Calculations on a surface Hf atom (bonded to 4 O, and to C and F of the adsorbate; 0.8 Å below the adsorbate-free surface's top heavy atom) beside intact adsorbed hexafluorobutadiene on bare monoclinic HfO2(001) (coverage 0.95 per nm²) with r2SCAN ΔSCF on r2SCAN+rVV10 geometries (remark: its lab check passed, but had no case like this; the surface is metastable, as it has a lower form; at best metastable, as a reacted form is lower; a bond of the surface opens; less sure for a transition metal in a compound) yield a core-level Hf 4f7/2 binding-energy shift (relative to the substrate's own line) of -0.12 eV, an initial-state part of the Hf 4f7/2 shift (relative to the substrate's own line) of -0.28 eV and a final-state (screening) part of the Hf 4f7/2 shift (relative to the substrate's own line) of 0.16 eV.